Computed values

When SiHCH3 on Si-terminated h-MoSi2(10-11) is calculated with RPBE//rev-vdW-DF2 (remark: the same calculation in rev-vdW-DF2 missed its lab check), the formation energy E_f with respect to gaseous CH4, SiH4 and H2 is -0.03 eV.
We ran optB88-vdW//rev-vdW-DF2 on Hf/N-terminated HfN(100) with adsorbed Hf(NH)Cl (remark: the same calculation in rev-vdW-DF2 missed its lab check) and found that its reaction energy to form it from solid hafnium and gaseous HCl, NH3 and H2 is -3.64 eV.
When Al(acac)Cl adsorbed on Al/Rh-terminated RhAl(110) (acac: acetylacetonate) is calculated with r²SCAN+rVV10//rev-vdW-DF2 (remark: the same calculation in rev-vdW-DF2 missed its lab check), the formation energy referenced to solid Al and gas-phase CH4, H2O, HCl and H2 is 0.77 eV.
When oxygen vacancy (V_O) close to the interface between amorphous HfO2 and amorphous InGa3Zn2O8 (interface 2, depth 2.6 Å into a-InGa3Zn2O8, CN(Ga) = 1, CN(In) = 1, CN(Zn) = 1, Fermi energy at the a-InGa3Zn2O8 VBM, molecular O2 as reference) is calculated with r2SCAN (remark: one site in one model; not converged with the cell's size; a lower structure may be missing; not checked against measurements), the defect formation energy in charge state +2 is 0.22 eV.
We ran optB88-vdW//rev-vdW-DF2 on cyclo[C(CH2CH3)CH2CH2CHCH](ads) on CoSi2(111), Si-terminated (remark: the same calculation in rev-vdW-DF2 missed its lab check) and found that its E_f (vs. CH4(g), H2(g)) is 5.34 eV.
We ran HSE06 on one extra H2O molecule (intact or dissociated into two OH groups) in amorphous In-Ga-Zn-O (In:Ga:Zn = 1:3:6) (at a site beside a void where it rests at charge 0 as two hydroxyls, with O bonded to Ga at 1.86 Å, Ga at 1.90 Å, and O bonded to Zn at 1.97 Å, Zn at 2.04 Å, Zn at 2.07 Å, Fermi level at the conduction band minimum, against water vapour) (remark: a learned potential made the glass; not checked against measurements, and a related check on crystals missed; without dispersion; one site in one model) and found that its formation energy in charge state 0 is -1.54 eV.
We ran optB88-vdW//rev-vdW-DF2 on Al/Co-terminated CoAl(110) with adsorbed Co(CO) (remark: the same calculation in rev-vdW-DF2 missed its lab check) and found that its reaction energy to form it from solid cobalt and gaseous CH4, H2O and H2 is 1.85 eV.
When the CHC/Al3Sc(111) adsorption system (Al/Sc-terminated, 13.8 Al/nm² preadsorbed) (periodic surface cell of 1.16 square nanometres) is calculated with optB88-vdW//rev-vdW-DF2 (remark: the same calculation in rev-vdW-DF2 missed its lab check on clean surfaces), the E_f (vs. CH4(g), H2(g)) is 2.76 eV and the weakening of adsorption relative to the clean surface (positive if weaker) is -0.10 eV.